| formula | symmetry | system | method | remark | result |
|---|---|---|---|---|---|
| Zn$_{2}$MgS$_{2}$Se | Imm2 | - | LDA | - | effective mass of electrons 0.16 m_0 |
| FeTiP | P$\bar{6}$2m | S atom occupying a P lattice site (next to 3 Fe and 6 Ti), 1-in-9 replacement | HSE06 | - | substitution energy 0.5 eV |
| NiHfP | Pnma | neutral vacant Ni site, vs. pure elements, 24 atoms/cell | r²SCAN+rVV10 | - | E$_{form}$ 1.0 eV |
| TlO$_{4}$Br | Pnma | Cd atom occupying a Tl lattice site, 1-in-4 replacement | TM | doubtful | total magnetization of the cell 0.331 Bohr magnetons; largest atomic spin magnetic moment 0.066 Bohr magnetons |
| HgCd$_{5}$Te$_{6}$ | P31m | - | PBEsol | - | theoretical E$_{gap}$ 0.4 eV |
| Ba4Sr4Si3Ge | P-43m | - | PET-MAD-S 1.6 (machine-learned potential) | - | mean atomic volume 40 Å3/atom |
| InTa$_{4}$Se$_{4}$S$_{4}$(001) surface | F$\bar{4}$3m | 15.6 Å slab | PET-MAD-S 1.6 (machine-learned potential) | - | surface energy 0.3 J/m^2 |
| tetragonal pentamolybdenum trisilicide | I4/mcm | - | PBEsol | - | D(E) averaged from about 0.4 eV below to about 0.4 eV above E$_{F}$ 0.648 states/eV per atom |
| Sn$_{2}$InTe$_{4}$(110) surface | I$\bar{4}$2d | 3.7 Å slab | r2SCAN | - | vacuum work function 5.3 eV |
| MgZnO2 | C222 | Al substituting for Zn (site 2 of 2), 1 in 12 | r2SCAN | - | substitution energy -2.4 eV |
| ordered CuAlS$_{1.5}$Te$_{0.5}$ | C2 | - | PET-MAD-S 1.6 (machine-learned potential) | - | arithmetic mean of the Voigt and Reuss shear moduli 30.93 GPa; aggregate Young's modulus Y (VRH) 81.24 GPa; ν$_{VRH}$ 0.313; polycrystalline longitudinal sound velocity 5.245 km/s; polycrystalline transverse sound velocity 2.735 km/s; θ$_{D}$ from elastic constants 333.9 K |
| Y2ZnIn | - | (110) film, about 10 Å thick | r2SCAN | - | theoretical E$_{gap}$ 0.0 eV |